DFT results

## rhodium silicide [Pnma], interstitial ruthenium (Ru_i) diffusion, axes b < a < c
r2SCAN results
q_Bader(Ru) at the transition state: -0.73 e
m_Ru at the TS: 0 Bohr magnetons
relaxation volume at the saddle point: 19.4 Å3
minimum Ru-Si distance at the transition state: 2.24 angstrom
minimum Ru-Rh distance at the transition state: 2.51 angstrom

## OsAl [Pm-3m], ruthenium substituting for osmium
r2SCAN results
q_Bader(Ru): -1.81 e
magnetic moment on the Ru atom: 0 Bohr magnetons
V_rel: -0.4 Å3
minimum Ru-Al distance: 2.58 angstrom
minimum Ru-Os distance: 3.00 angstrom

## Ta4N5 [I4/m], interstitial ruthenium (Ru_i) diffusion
r2SCAN results
net atomic charge of Ru from Bader analysis, lowest-energy state: 0.87 e
magnetic moment of Ru in the lowest-energy state: 0 Bohr magnetons
ground-state relaxation volume: 5.6 Å3
nearest ruthenium-nitrogen separation in the lowest-energy state: 2.18 angstrom